DFT results

We ran rev-vdW-DF2 on the band of the antisymmetric C-H stretch of CH3 bonded to C (mixed with the antisymmetric C-H stretch of CH2 bonded to C and S; the lower in wavenumber of 2 such; one mode per cell) at the reacting site after the step EtSH → SEt* + H* (EtSH dissociates at a bond to H) on adsorbate-free Cu(111) (0.9 nm² surface cell) (remark: not checked against measurements; the product may have lower forms) and found that its infrared intensity (per cell, field normal to the surface) is 5.0 km/mol.

We ran HSE06 on r2SCAN geometries on an O atom (bonded to 1 Ga and 2 Zn; to 4 Zn without the defect; 2.62 Å from the defect) at an O vacancy holding one H (charge +1; as H on metal; the missing O was bonded to 2 Ga and 1 Zn; nearest metals Ga at 1.7 Å, Zn at 1.8 Å, Ga at 3.0 Å, Zn at 3.5 Å and Zn at 3.5 Å) in amorphous Ga-Zn-O with Ga:Zn = 1:5 (remark: such values missed their lab check; a learned potential made the glass; includes a lasting rearrangement of the glass) and found that its quadrupole coupling C_Q of ¹⁷O is 4.72 MHz.

When the reaction HCN* → CN* + H* on Ir(111) is calculated with rev-vdW-DF2 (remark: not checked against measurements), the reaction energy (each species adsorbed separately) is 0.10 eV.

We ran rev-vdW-DF2//r2SCAN+rVV10 on MoCl5 adsorbed on a full inhibitor layer of 1-octanethiol (bound by OctSH → C8H17S* + ½ H2; 5.9 per nm²), less one molecule per cell, on clean molybdenum (110) surface (surface cell area 1.54 nm²) (remark: not checked against measurements; it binds more strongly between the inhibitors; the adsorbed precursor is ionized, so this holds only at about one per cell; the reference layer relaxed to a lower form) and found that its molecular adsorption energy (negative if bound) is -1.22 eV.

When wurtzite AlN containing 41.7 at.% chromium relative to total cations (cell and ions relaxed to zero stress, single Al28Cr20N48 SQS cell) is calculated with HSE06 hybrid DFT (remark: the same calculation in r2SCAN+rVV10 missed its lab check; an electronic state is unsure), the optical permittivity perpendicular to c is 10.34 and the optical permittivity along c is 6.69.

We ran r2SCAN with half a core hole on an O atom (neighbours Ga at 1.79 Å (which has 3 O), In at 2.14 Å (5 O), In at 2.25 Å (6 O); 1.99 Å from the defect) at an O vacancy (charge +2; the missing O was bonded to 1 In and 2 Ga; nearest metals Ga at 2.2 Å, In at 2.5 Å, Ga at 2.7 Å, Ga at 3.2 Å and In at 3.7 Å) in non-crystalline InGaZnO4 formed by cooling at 3 kelvin per picosecond (remark: such values missed their lab check; a learned potential made the glass; includes a lasting rearrangement of the glass) and found that its shift of the onset of the O K-edge absorption (relative to the same atom without the defect) is 0.07 eV and its shift of the centroid of the O K-edge absorption (relative to the same atom without the defect) is -0.47 eV.

When the reaction Ru(EtCp)2 → C14H17Ru* + H* (by C-H scission; Ru(EtCp)2 = bis(ethylcyclopentadienyl)ruthenium) at a full inhibitor layer of acetic acid (bound by AcOH → C2H3O2* + ½ H2; 7.6 per nm²), less one molecule per cell, on bare Ru(0001) (1.57 nm² cell, gas at 10 Pa) is calculated with transition-state theory on optB88-vdW//r2SCAN+rVV10 (remark: not checked against measurements; with estimated vibrations), the Arrhenius activation energy of the reaction from the adsorbed state (250 °C) is 1.01 eV, the log10 of the rate constant of the reaction from the adsorbed state in s⁻¹ (250 °C) is 3.1, the log10 of the reverse rate constant in s⁻¹ (250 °C) is 9.2 and the log10 of the reaction probability per collision (250 °C) is -8.5.

When gaseous PH2(SiH3) (name: (silyl)phosphine) is calculated with ωB97M-V//ωB97X-D3(BJ) (remark: not checked against measurements), the vertical ionization energy is 9.88 eV and the adiabatic ionization energy is 9.00 eV.